First-principles data

Bi2IrBa (Cmcm)
functional: PET-OMat-S (machine-learned potential)
arithmetic mean of the Voigt and Reuss shear moduli: 15.24 GPa
isotropic Young's modulus in the Voigt–Reuss–Hill (VRH) scheme: 41.60 GPa
Hill-averaged Poisson ratio: 0.365
longitudinal wave speed cL in a polycrystal: 2.669 km/s
transverse acoustic velocity vT in polycrystalline form: 1.230 km/s
Debye temperature from elastic constants: 131.6 K

Cu3Ni5 (Cmmm)
functional: EAM (force field)
arithmetic mean of the Voigt and Reuss shear moduli: 78.62 GPa
isotropic Young's modulus in the Voigt–Reuss–Hill (VRH) scheme: 202.6 GPa
Hill-averaged Poisson ratio: 0.288
longitudinal wave speed cL in a polycrystal: 5.435 km/s
transverse acoustic velocity vT in polycrystalline form: 2.964 km/s
Debye temperature from elastic constants: 439.5 K

Pd3InSn2 (P-6m2)
functional: PET-OMat-S (machine-learned potential)
arithmetic mean of the Voigt and Reuss shear moduli: 37.18 GPa
isotropic Young's modulus in the Voigt–Reuss–Hill (VRH) scheme: 99.08 GPa
elastic tensor component C11: 151.9 GPa
elastic tensor component C12: 82.43 GPa
elastic tensor component C13: 59.35 GPa
elastic tensor component C33: 179.9 GPa

AlAuMg2Te4 (I-42m)
functional: MACE-MPA-0 (machine-learned potential)
arithmetic mean of the Voigt and Reuss shear moduli: 11.72 GPa
isotropic Young's modulus in the Voigt–Reuss–Hill (VRH) scheme: 32.07 GPa
elastic tensor component C11: 49.43 GPa
elastic tensor component C12: 33.72 GPa
elastic tensor component C13: 36.74 GPa
elastic tensor component C33: 52.23 GPa

FeRh5Ni2 (I4/mmm)
functional: PET-OMat-S (machine-learned potential)
arithmetic mean of the Voigt and Reuss shear moduli: 120.4 GPa
isotropic Young's modulus in the Voigt–Reuss–Hill (VRH) scheme: 299.6 GPa
elastic tensor component C11: 308.0 GPa
elastic tensor component C12: 135.4 GPa
elastic tensor component C13: 145.7 GPa
elastic tensor component C33: 290.0 GPa

SnSe2 (R-3m)
functional: r2SCAN+D3(BJ)
arithmetic mean of the Voigt and Reuss shear moduli: 18.43 GPa
isotropic Young's modulus in the Voigt–Reuss–Hill (VRH) scheme: 46.11 GPa
elastic tensor component C11: 111.1 GPa
elastic tensor component C12: 27.24 GPa
elastic tensor component C13: 10.85 GPa

CuLi7 (C2/m)
functional: PET-OMat-S (machine-learned potential)
arithmetic mean of the Voigt and Reuss shear moduli: 6.86 GPa
isotropic Young's modulus in the Voigt–Reuss–Hill (VRH) scheme: 18.12 GPa
Hill-averaged Poisson ratio: 0.320
longitudinal wave speed cL in a polycrystal: 4.434 km/s
transverse acoustic velocity vT in polycrystalline form: 2.281 km/s
Debye temperature from elastic constants: 292.1 K

AlB2-type NbB2
functional: CHGNet 0.3.0 (machine-learned potential)
arithmetic mean of the Voigt and Reuss shear moduli: 50.48 GPa
isotropic Young's modulus in the Voigt–Reuss–Hill (VRH) scheme: 143.1 GPa
elastic tensor component C11: 374.8 GPa
elastic tensor component C12: 275.2 GPa
elastic tensor component C13: 265.3 GPa
elastic tensor component C33: 289.8 GPa
experiment: Young's modulus 637 GPa (ε, AlB2 type)

CoPt2Sc (P4/mmm)
functional: SevenNet-l3i5 (machine-learned potential)
arithmetic mean of the Voigt and Reuss shear moduli: 66.95 GPa
isotropic Young's modulus in the Voigt–Reuss–Hill (VRH) scheme: 179.8 GPa
elastic tensor component C11: 243.2 GPa
elastic tensor component C12: 156.4 GPa
elastic tensor component C13: 156.2 GPa
elastic tensor component C33: 305.9 GPa

Fe2Rh3Pt2 (C2/m)
functional: PET-OMat-S (machine-learned potential)
remark: not the ground state
arithmetic mean of the Voigt and Reuss shear moduli: 90.59 GPa
isotropic Young's modulus in the Voigt–Reuss–Hill (VRH) scheme: 216.1 GPa
Hill-averaged Poisson ratio: 0.193
longitudinal wave speed cL in a polycrystal: 4.175 km/s
transverse acoustic velocity vT in polycrystalline form: 2.576 km/s
Debye temperature from elastic constants: 350.3 K

Al4Pt2Mo (R-3m)
functional: MACE-MPA-0 (machine-learned potential)
arithmetic mean of the Voigt and Reuss shear moduli: 83.81 GPa
isotropic Young's modulus in the Voigt–Reuss–Hill (VRH) scheme: 217.5 GPa
elastic tensor component C11: 296.2 GPa
elastic tensor component C12: 132.9 GPa
elastic tensor component C13: 117.7 GPa
elastic tensor component C33: 283.8 GPa

MnFe14Co (Cmmm)
functional: MEAM (force field)
arithmetic mean of the Voigt and Reuss shear moduli: 83.37 GPa
isotropic Young's modulus in the Voigt–Reuss–Hill (VRH) scheme: 216.2 GPa
Hill-averaged Poisson ratio: 0.297
longitudinal wave speed cL in a polycrystal: 6.034 km/s
transverse acoustic velocity vT in polycrystalline form: 3.243 km/s
Debye temperature from elastic constants: 474.5 K

IrRb4O4 (C2/m)
functional: MACE-MPA-0+D3(BJ) (machine-learned potential)
arithmetic mean of the Voigt and Reuss shear moduli: 15.71 GPa
isotropic Young's modulus in the Voigt–Reuss–Hill (VRH) scheme: 40.47 GPa
Hill-averaged Poisson ratio: 0.288
longitudinal wave speed cL in a polycrystal: 3.201 km/s
transverse acoustic velocity vT in polycrystalline form: 1.747 km/s
Debye temperature from elastic constants: 208.8 K

FeGa3La4O12 (P-1)
functional: r²SCAN
arithmetic mean of the Voigt and Reuss shear moduli: 87.37 GPa
isotropic Young's modulus in the Voigt–Reuss–Hill (VRH) scheme: 225.3 GPa
maximum local spin moment: 4.027 μB
Hill-averaged Poisson ratio: 0.290
longitudinal wave speed cL in a polycrystal: 6.471 km/s
transverse acoustic velocity vT in polycrystalline form: 3.521 km/s

Hg4STe3 (P3m1)
functional: PBEsol
arithmetic mean of the Voigt and Reuss shear moduli: 12.58 GPa
isotropic Young's modulus in the Voigt–Reuss–Hill (VRH) scheme: 34.47 GPa
elastic tensor component C11: 60.76 GPa
elastic tensor component C12: 38.27 GPa
elastic tensor component C13: 31.09 GPa
elastic tensor component C33: 75.45 GPa

AlGaIn2Sb4 (Amm2)
functional: PBEsol
arithmetic mean of the Voigt and Reuss shear moduli: 22.98 GPa
isotropic Young's modulus in the Voigt–Reuss–Hill (VRH) scheme: 59.15 GPa
Hill-averaged Poisson ratio: 0.287
HV (empirical estimate): 3.470 GPa
longitudinal wave speed cL in a polycrystal: 3.804 km/s
transverse acoustic velocity vT in polycrystalline form: 2.078 km/s

Zn4CuAg (C2/m)
functional: PET-OMAD-S (machine-learned potential)
remark: doubtful: it relaxed to a cell whose proportions differ from the given one's by over 8%
arithmetic mean of the Voigt and Reuss shear moduli: 30.52 GPa
isotropic Young's modulus in the Voigt–Reuss–Hill (VRH) scheme: 83.69 GPa
Hill-averaged Poisson ratio: 0.371
longitudinal wave speed cL in a polycrystal: 4.131 km/s
transverse acoustic velocity vT in polycrystalline form: 1.870 km/s
Debye temperature from elastic constants: 262.2 K

TiZrAs2Se2 (C2/c)
functional: PET-OMAD-S (machine-learned potential)
arithmetic mean of the Voigt and Reuss shear moduli: 62.25 GPa
isotropic Young's modulus in the Voigt–Reuss–Hill (VRH) scheme: 153.0 GPa
maximum zone-centre vibrational frequency of the computational cell: 279.6 cm⁻¹
relative energy vs. Imm2 ordering: 3.141 meV/atom
Hill-averaged Poisson ratio: 0.229
longitudinal wave speed cL in a polycrystal: 5.182 km/s

CoRu3WSi5 (P4mm)
functional: PET-OMat-S (machine-learned potential)
arithmetic mean of the Voigt and Reuss shear moduli: 86.27 GPa
isotropic Young's modulus in the Voigt–Reuss–Hill (VRH) scheme: 229.9 GPa
elastic tensor component C11: 351.3 GPa
elastic tensor component C12: 177.2 GPa
elastic tensor component C13: 152.5 GPa
elastic tensor component C33: 392.6 GPa

Sc2AsBi (P4/mmm)
functional: MACE-MPA-0 (machine-learned potential)
arithmetic mean of the Voigt and Reuss shear moduli: 43.21 GPa
isotropic Young's modulus in the Voigt–Reuss–Hill (VRH) scheme: 107.5 GPa
elastic tensor component C11: 123.8 GPa
elastic tensor component C12: 57.48 GPa
elastic tensor component C13: 28.02 GPa
elastic tensor component C33: 154.3 GPa

TaCl3Br (C2/m)
functional: SevenNet-0+D3(BJ) (machine-learned potential)
arithmetic mean of the Voigt and Reuss shear moduli: 6.72 GPa
isotropic Young's modulus in the Voigt–Reuss–Hill (VRH) scheme: 17.72 GPa
Hill-averaged Poisson ratio: 0.319

Cd4MgLi3 (P-4m2)
functional: PET-OMAD-S (machine-learned potential)
arithmetic mean of the Voigt and Reuss shear moduli: 20.97 GPa
isotropic Young's modulus in the Voigt–Reuss–Hill (VRH) scheme: 54.49 GPa
elastic tensor component C11: 91.08 GPa
elastic tensor component C12: 3.06 GPa
elastic tensor component C13: 41.51 GPa
elastic tensor component C33: 52.61 GPa

Pd7Pt3 (Amm2)
functional: PET-OMat-S (machine-learned potential)
arithmetic mean of the Voigt and Reuss shear moduli: 41.49 GPa
isotropic Young's modulus in the Voigt–Reuss–Hill (VRH) scheme: 115.8 GPa
Hill-averaged Poisson ratio: 0.396
longitudinal wave speed cL in a polycrystal: 4.088 km/s
transverse acoustic velocity vT in polycrystalline form: 1.698 km/s
Debye temperature from elastic constants: 230.1 K

B4N3P (Amm2)
functional: r²SCAN
arithmetic mean of the Voigt and Reuss shear moduli: 262.2 GPa
isotropic Young's modulus in the Voigt–Reuss–Hill (VRH) scheme: 602.6 GPa
Hill-averaged Poisson ratio: 0.149
HV (empirical estimate): 39.59 GPa
longitudinal wave speed cL in a polycrystal: 13.92 km/s